Calculated properties

Compound	Symmetry	Method	Electron mean free path at room temperature [nm]
half-Heusler MgAuSn	-	phonons alone in r2SCAN, at 300 K	16.7
CuBe<sub>4</sub>Al	F-43m, #216	phonons alone in PBEsol, at 300 K	21.1
ZrBeC	P6<sub>3</sub>/mmc, #194	phonons alone in PBEsol, at 300 K	34.1
Li<sub>2</sub>Y<sub>6</sub>N<sub>7</sub>	R-3m, #166	phonons alone in PBEsol, at 300 K	4.1
Ti<sub>4</sub>GeB<sub>4</sub>N	P6<sub>3</sub>/mmc, #194	phonons alone in PBEsol, at 300 K	5.6
YSnSi	Cmcm	phonons alone in PBEsol, at 300 K	9.9
B2 nickel monoaluminide	Pm-3m, #221	phonons alone in PBEsol, at 300 K	18.3
NbMoCN	Pmm2, #25	phonons alone in r2SCAN, at 300 K	26.6
SrCaN	R3m, #160	phonons alone in PBEsol, at 300 K	31.8
Mg<sub>3</sub>Pd<sub>6</sub>Sn	P4/mmm, #123	phonons alone in PBEsol, at 300 K	14.2
LiAg<sub>4</sub>	I4/mmm, #139	phonons alone in r2SCAN, at 300 K	28.6
TaVSi	Pnma, #62	phonons alone in r2SCAN, at 300 K	8.3
NiCu3Zn2	P4/mmm	phonons alone in PBEsol, at 300 K	27.8
Sc5Si2S3	C2/m	phonons alone in PBEsol, at 300 K	13.2
Ni6Si2B	P-62m	phonons alone in PBEsol, at 300 K	5.3
LuNi2CuZn2	Cmmm	phonons alone in PBEsol, at 300 K	11.3